Calculated properties

DFT-LDA predicts that Ti2Zn3Rh3 (space group R-3m, No. 166) has a density of electronic states g(E) within roughly 0.2 eV on either side of the Fermi level of 1.011 states/eV per atom.
DFT-LDA gives Ta2SnSe4 (space group Imm2, No. 44) a density of electronic states g(E) within roughly 0.2 eV on either side of the Fermi level of 0.389 states/eV per atom.
r²SCAN gives DySnO (space group P4/nmm, No. 129) (remark: not the ground state) a density of electronic states g(E) within roughly 0.2 eV on either side of the Fermi level of 1.142 states/eV per atom, a spin polarisation of the electronic states near the Fermi level of -78.47 % and a highest spin magnetic moment among all atomic sites of 4.801 μ_B.
GGA-PBEsol predicts that MnAl (space group Pm-3m, No. 221) ([111] axis strained uniaxially by +1.5%) has a density of electronic states g(E) within roughly 0.2 eV on either side of the Fermi level of 1.052 states/eV per atom, a mean Fermi speed of 2.612 10⁵ m/s, a spin polarisation of the electronic states near the Fermi level of -82.76 %, a highest spin magnetic moment among all atomic sites of 1.855 μ_B, an elastic strain energy of 2.230 meV per atom and a uniaxial stress (+ tensile, − compressive) of 3.930 GPa. Measurements on unstrained MnAl (τ, P4/mmm) find an ordered moment of 1.94 μB (for Mn).
GGA-PBEsol gives TaNi2 (space group Cmmm, No. 65) a density of electronic states g(E) within roughly 0.2 eV on either side of the Fermi level of 1.189 states/eV per atom.
optPBE-vdW gives Zr4CuIn3 (space group P4/mmm, No. 123) (at the lattice parameters of Zr4AuIn3) a density of electronic states g(E) within roughly 0.2 eV on either side of the Fermi level of 0.672 states/eV per atom.
r²SCAN gives PtAl4Ga (space group P4/mmm) (on the lattice of PtAl4Si) a density of electronic states g(E) within roughly 0.2 eV on either side of the Fermi level of 0.265 states/eV per atom.
optB88-vdW predicts that Sc2STe2 (space group R-3m, No. 166) has a density of electronic states g(E) within roughly 0.2 eV on either side of the Fermi level of 0.097 states/eV per atom.
r²SCAN gives MgPdAu6 (space group I4/mmm, No. 139) ((001) in-plane biaxial strain of -2.4%, no out-of-plane cell relaxation) a density of electronic states g(E) within roughly 0.2 eV on either side of the Fermi level of 0.277 states/eV per atom and a ⟨σ_∥⟩ (tension positive) of -8.456 GPa.
r2SCAN+rVV10 predicts that SnTe2 (space group P63mc, No. 186) ([0001] axis strained uniaxially by +1.5%) has a density of electronic states g(E) within roughly 0.2 eV on either side of the Fermi level of 0.354 states/eV per atom.
GGA-PBEsol predicts that HfTaV2O6 (space group R3, No. 146) (at 15 gigapascals) has a density of electronic states g(E) within roughly 0.2 eV on either side of the Fermi level of 0.357 states/eV per atom, a spin polarisation of the electronic states near the Fermi level of 81.45 % and a highest spin magnetic moment among all atomic sites of 1.865 μ_B.
r²SCAN gives Sc2Ti2MoAl3 (space group I-4m2, No. 119) a density of electronic states g(E) within roughly 0.2 eV on either side of the Fermi level of 0.572 states/eV per atom.